3C-SiC (space group F-43m) by GGA-PBEsol -> magnetization M 0.0 μB per atom
Li4V2O5 (space group C2/m) by r²SCAN -> magnetization M 0.0 μB per atom
Cu3Ga2Al3 (space group R3m) by r²SCAN -> magnetization M 0.0 μB per atom
MgOs (space group P4/nmm) by GGA-PBE -> magnetization M 0.0 μB per atom
beta-Cu2HgI4 by HSE06+D3 -> magnetization M 0.0 μB per atom
UAu2Sn (space group I4/mmm) by r²SCAN -> magnetization M 0.0 μB per atom
Ruddlesden-Popper Sr2HfO4 (space group I4/mmm) by r²SCAN -> magnetization M 0.0 μB per atom
Cd(IO3)2 (space group C2/c) by r²SCAN -> magnetization M 0.0 μB per atom
CdAl2PoTe3 (space group P3m1) by HSE06+D3 -> magnetization M 0.0 μB per atom
gamma-CuBr by r2SCAN+D4 -> magnetization M 0.0 μB per atom
Li2ZnAl2O5 (space group C2/m) by r²SCAN -> magnetization M 0.0 μB per atom
TcPt3B (space group P3m1) by r²SCAN -> magnetization M 0.0 μB per atom
Ti4Re2Hg (space group P4/nmm) by r2SCAN+rVV10 -> magnetization M 0.3 μB per atom
Li2SiF6 (space group P4_2/mnm) by r²SCAN -> magnetization M 0.0 μB per atom
Ir2Si (space group Fm-3m) by r²SCAN -> magnetization M 0.0 μB per atom
LiCu2VSe4 (space group P-42m) by r2SCAN+rVV10 -> magnetization M 0.0 μB per atom